Simulation summary

* monoclinic Bi10O12(SeO4)3 (C2, monoclinic), N at the O position, 4c (0.17, 0.74, 0.97): HSE06 transition level above valence band (+1/0) 1.03 eV, transition level below conduction band (+1/0) 2.88 eV, transition level above valence band (0/-1) 1.14 eV, transition level below conduction band (0/-1) 2.77 eV
* monoclinic hafnium oxide (P2_1/c, monoclinic), H–La defect pair (H(i)–La(Hf)): HSE06 binding energy (positive if they attract) (Fermi level at mid-gap) 0.43 eV, binding energy (positive if they attract) (Fermi level at the conduction band's bottom) 0.17 eV, binding energy (positive if they attract) (between neutral defects) 5.13 eV
* scheelite-type rubidium periodate, H interstitial, host decomposition products as atomic reservoirs: r2SCAN with HSE06 band edges formation energy with Fermi level in mid gap 0.66 eV
* monoclinic Sr4Cu2O7 (P2_1/c, monoclinic), F at the O position, atomic position 4e: 0.31, 0.73, 0.19: r2SCAN with HSE06 band edges (remark: further charges may be stable) unpaired electrons (charge +1) 0.00, unpaired electrons (charge 0) 1
* tetragonal Ti2Pd2InBi (I-42d, tetragonal), (2 1 1) facet, terminated by TiIn over Pd and TiIn, from the bulk band edges: HSE06 electron affinity 3.82 eV
* NiAs-type chromium monotelluride: r2SCAN states at Fermi level with spin-orbit coupling 0.38 per eV per atom
* TiSnO3 (P21/m), Ti vacancy, in the growth that favours it most: r2SCAN+rVV10 with HSE06 band edges (remark: further charges may be stable) formation energy with Fermi level at valence band top (charge +1) 2.71 eV, formation energy with Fermi level at valence band top (charge 0) 3.10 eV, formation energy with Fermi level at valence band top (charge -1) 3.95 eV, formation energy with Fermi level at valence band top (charge -2) 4.51 eV, formation energy with Fermi level at valence band top (charge -4) 8.85 eV
* monoclinic Zn2MoO4(TeO3) (P2_1, monoclinic), (1 0 1) facet, terminated by Zn over O: r2SCAN surface energy 0.61 J/m²